First-principles data

| compound | case | method | remark | thermodynamic transition level ε(+2/0) relative to the valence band maximum of amorphous InGaZnO4 [eV] | conduction band minimum of amorphous InGaZnO4 minus the (+2/0) charge transition level [eV] | thermodynamic transition level ε(+2/0) relative to the valence band maximum of amorphous SiO2 [eV] | conduction band minimum of amorphous SiO2 minus the (+2/0) charge transition level [eV] |
|---|---|---|---|---|---|---|---|
| substitutional N on an O site near the amorphous SiO2/amorphous InGaZnO4 interface | z = 5.5 Å into a-SiO2 (z = 0 at interface 1), bonding neighbors: 2 Si | hybrid DFT (HSE06) | one site in one model; not converged with the cell's size; this method missed its lab check | 1.36 | 1.27 | 2.10 | 5.37 |